First-principles data

* Cd2SiGeO6 (space group R-3), R-3 order with 100% unlike pairs: r²SCAN (remark: doubtful) mh* (harmonic average over directions) 3.084 m_e
* ScTaCo (space group P4/nbm): r2SCAN+rVV10 DOS within ~0.4 eV of EF 1.045 states/eV per atom
* AlV3C2N2 (space group P-6m2): r²SCAN (remark: doubtful) volume 9.1 Å³/atom
* Bi2S2Se (space group R-3m): PET-OMAD-S+D3(BJ) (machine-learned potential) C44 33.77 GPa, isotropic Poisson ratio (VRH) 0.283
* MoNiAg2Al6 (space group Amm2), -2% uniaxial strain along [100]: vdW-DF-cx calculated VBM–CBM gap 0.00 eV
* Na3AsS4 (space group I-43m): LDA E_form -0.86 eV per atom
* TaNbI6Br2 (space group C2), -1.5% uniaxial strain along [010]: HSE06+D3 length of lattice vector a 13.46 angstrom, lattice parameter b 7.409 angstrom, cell parameter along the c axis 9.459 angstrom, calculated density 5.556 g/cm^3, average nearest-neighbor distance 2.669 angstrom, minimum first-shell distance around I 2.681 angstrom
* SrMnIn3 (space group Pm-3m), +1% uniaxial strain along [001]: HSE06 net magnetic moment μ 0.00 μ_B/atom
* Ga2In2As3Sb (space group P3m1): AM05 volume 27.1 Å³/atom
* FePSe (space group P21/c): HSE06 minimum first-shell distance around P 2.287 angstrom, longest P bond length in the first coordination shell 2.330 angstrom
* Ge2Cu3ZnO6 (space group P4mm): rVV10 (remark: doubtful) highest spin magnetic moment among all atomic sites 0.154 Bohr magnetons
* VCr4Mo2 (space group R-3m): vdW-DF-C09 DOS within ~0.2 eV of EF 0.590 states/eV per atom
* AgAuGa2O4 (space group C2): MACE-MPA-0+D3(BJ) (machine-learned potential) lowest zone-center optical phonon frequency (negative if imaginary) 57.36 cm⁻¹
* LuZr8 (space group P6/mmm): LDA+SOC DOS within ~0.2 eV of EF 0.798 states/eV per atom
* PInO3 (space group Pnma): r²SCAN bulk modulus 115 GPa
* TlSe-type InGaSe2 (space group I4/mcm), +0.8% uniaxial strain along [110]: r²SCAN (remark: doubtful: the gap is so narrow that the bands may be crossed or inverted) calculated VBM–CBM gap 0.02 eV
* BiSb5Se6Te3 (space group P3m1): optB88-vdW electron effective mass 0.12 m_e
* Rb3KIn4Bi4H4 (space group R3m): HSE06 electron effective mass 0.03 m_e
* ScAgS2 (space group P3m1): MS-PBEl volume 21.3 Å³/atom
* Sc4Co2NiZn (space group R-3m), +3% uniaxial strain along [1-100]: HSE06 calculated VBM–CBM gap 0.00 eV
* SrAu5Zn (space group I-4m2): PBEsol spectral reflectance at 589 nm 69.64 %, optical constant n at 589 nm 1.825, imaginary part of the refractive index at 589 nm 4.008, imaginary part of the refractive index at 193 nm 1.520
* MgTiO3 (space group R32), R32 order with 12% unlike pairs: PBE0 calculated VBM–CBM gap 3.11 eV; vs lab value: MgTiO3 (geikielite, R-3): band gap 3.7 eV
* Ti4CoCu8Al3 (space group P4/mmm), +0.8% biaxial strain in the (001) plane: HSE06 (remark: doubtful: the cells may be in different spin or electronic states, so their differences needn't come from the stated change) net magnetic moment μ 0.36 μ_B/atom
* Nb2GaC (space group R-3m): HSE06 E_form -0.59 eV per atom